r²SCAN run on χ-WCo3, Pb_W, 1-in-6 replacement finished: lattice constant a = 5.100 Å, lattice constant c = 4.120 Å, mean distance from the doped site to its 12 nearest neighbours = 2.615 Å, change in volume per atom = 2.086 %